r²SCAN gives UMg$_2$Rh$_5$ (No. 139) (face: (1 1 4)) a surface energy of the lowest termination of (114) of 1.68 J/m².